Task: estimate the DFT (r2SCAN) result for VMn2As [Fm-3m].
Answer: cell length a 5.678 Å

Task: estimate the mBEEF result for scandium incorporated on the titanium sublattice in TiN (Sc doping level: 6.25%).
Answer: DOS near E_F (about ±0.4 eV) 0.383 states/eV per atom

Experiment gives ZnSnP2 (I-42d) a band gap of 1.66 eV (chalcopyrite, at Γ).
Task: estimate the rev-vdW-DF2 result for chalcopyrite ZnSnP2.
Answer: calculated largest gap near E_F 0.625 eV and calculated energy gap between occupied and unoccupied states 0.625 eV

Q: What does hybrid DFT (HSE06) give for a neutral tin vacancy defect in Rh5Sn [Cmmm] (36-atom supercell)?
A: The DOS near E_F (about ±0.4 eV) is 0.814 states/eV per atom.

Q: What does DFT (r2SCAN) give for a neutral tellurium vacancy defect (3-fold site) in Zr4InTe8 [R-3m] (26-atom supercell)?
A: The DOS near E_F (about ±0.4 eV) is 0.461 states/eV per atom.

Task: estimate the PET-OMat-S (machine-learned potential) result for Y4Au6SiGe [Fmm2].
Answer: frequency of the highest optical mode at Γ in the computed cell 319.7 cm⁻¹

Task: estimate the DFT (PBEsol) result for the (110) surface of Zr4TiN5 [I4/m] (10.0 Å film).
Answer: E_vac − E_F 2.4 eV

Task: estimate the mBEEF result for a (010)-oriented Sc2Se3 surface [P21/m] (9.5 Å thick film) (remark: doubtful: it includes the strain energy of another functional's geometry).
Answer: specific surface energy 0.7 J m-2

Task: estimate the hybrid DFT (HSE06) result for HgAl2SnO6 [R-3].
Answer: orientationally averaged effective hole mass (harmonic average) 2.016 m_e

Task: estimate the HSE12 result for a (010)-oriented SrAuSbTe3 surface [P21/m] (8.8 Å thick film).
Answer: calculated bandgap energy 1.6 eV

Task: estimate the DFT (LDA) result for Mg substituting for Li in LiRuO3 [R-3c] (1 in 8) (remark: doubtful: a missing or small moment may come from starting with too little spin, or none).
Answer: DOS near E_F (about ±0.4 eV) 0.619 states/eV per atom

Task: estimate the DFT (r2SCAN) result for In6TeS2Se3 [Cm].
Answer: electron effective mass m* 0.14 m_e

Q: What does DFT (r2SCAN) give for a neutral hafnium vacancy defect (site 2 of 2) in Hf3TiC4 [Pmmm] (32-atom supercell)?
A: The average outward relaxation of the first-neighbor shell around the defect is 0.079 Å and the largest displacement of a host atom is 0.101 Å.

Q: What does DFT (LDA) give for a (100)-oriented CaNi2P4 surface [Fddd] (3.8 Å thick film)?
A: The E_vac − E_F is 4.6 eV.

Q: What does rev-vdW-DF2 give for the (11-20) surface of BaAuSn [P63/mmc] (9.4 Å film)?
A: The DOS near E_F (about ±0.2 eV) is 1.084 states/eV per atom.

Q: What does DFT (r2SCAN) give for a neutral sulfur vacancy defect (site 6 of 8) in VMo2TaS8 [P3m1] (36-atom supercell) (remark: doubtful)?
A: The DOS spin polarization near E_F is -28.90 % and the total magnetic moment per cell is 5.035 Bohr magnetons.